Simulation summary

When CrHgO4 (space group Cmcm, orthorhombic) (absolute temperature 300 K) is calculated with r2SCAN, the 50% thermal conductivity accumulation frequency is 44 cm-1 and the 90% thermal conductivity accumulation frequency is 331 cm-1.